First-principles data

r²SCAN+D3(BJ)-ATM run on Ba2TaSnO6 (Fm-3m) finished: average DOS within approximately ±0.2 eV of the Fermi level = 0.195 states/eV per atom
LDA run on Y2ZnAl (Amm2) finished: average DOS within approximately ±0.2 eV of the Fermi level = 1.125 states/eV per atom, ⟨vF⟩ = 2.380 10⁵ m/s
rev-vdW-DF2 run on Hf3S3Se2Te (P3m1), (0001) in-plane biaxial strain of +1.5% finished: average DOS within approximately ±0.2 eV of the Fermi level = 0.189 states/eV per atom, E_strain = 4.385 meV per atom, average in-plane stress (σxx + σyy)/2 (tensile > 0) = 1.991 GPa
HSE06 run on AgZn2Al (I-4m2) finished: average DOS within approximately ±0.2 eV of the Fermi level = 0.290 states/eV per atom, ⟨vF⟩ = 12.48 10⁵ m/s, C11 = 115.3 GPa, C12 = 66.79 GPa, C13 = 58.45 GPa, C33 = 120.8 GPa